tetragonal ordered PbZr₀.₂Ti₀.₈O₃ (P4) was studied in r2SCAN+rVV10, where its ΔHf equals -2.63 eV per atom.
triclinic AgCoF₆ (P1̄) was studied in r2SCAN+U, where its ΔHf equals -1.59 eV per atom.
orthorhombic ThOs₂B₂ (Fddd) was studied in DFT-r2SCAN, where its ΔHf equals -0.57 eV per atom.
Within DFT-r2SCAN, Mn2Ni (Pnma) is found to have a ΔHf of -0.15 eV per atom.
orthorhombic Ca₂Pd₄Ge₃ (Cmce) was studied in DFT-r2SCAN, where its ΔHf equals -0.71 eV per atom.
Measurements on NaSCN (Pnma) find a formation enthalpy of -170.5 kJ/mol (298 K). orthorhombic NaSCN (Pnma) was studied in r2SCAN+rVV10, where its ΔHf equals -0.45 eV per atom.
Within r2SCAN+rVV10, stannite-type Cu₂ZnSiTe₄ is found to have a ΔHf of -0.21 eV per atom.
cubic Sr₂RuH₆ (Fm3̄m) was studied in DFT-r2SCAN, where its ΔHf equals -0.70 eV per atom.
Within DFT-r2SCAN, monoclinic ZnRuO₄ (P2/c) is found to have a ΔHf of -1.12 eV per atom.
Within DFT-HSE06, cubic ordered InSb₀.₇₅P₀.₂₅ (P4̄3m) is found to have a ΔHf of -0.22 eV per atom.
Within r2SCANh, rhombohedral TlLaS₂ (R3̄m) is found to have a ΔHf of -1.79 eV per atom.
Within DFT-r2SCAN, orthorhombic TiMoGe (Pnma) is found to have a ΔHf of -0.51 eV per atom.